At the ωB97X-D3(BJ) level, gaseous CCl2⁻ (doublet, anion of: dichloromethylene) shows a Hirshfeld charge of the carbon atom of -0.39 e, a Hirshfeld atomic charge of each Cl of -0.31 e, an unpaired spin population on carbon from Hirshfeld analysis of 0.79 and a Hirshfeld spin density on each chlorine atom of 0.11. According to ωB97X-D3(BJ), gaseous CHI⁺ (doublet, cation of: iodomethylene) has a Hirshfeld charge of the carbon atom of 0.16 e, a Hirshfeld charge of the hydrogen atom of 0.16 e, a Hirshfeld charge of the iodine atom of 0.68 e, an unpaired spin population on carbon from Hirshfeld analysis of 0.75, an unpaired spin population on hydrogen from Hirshfeld analysis of 0.06 and an unpaired spin population on iodine from Hirshfeld analysis of 0.20.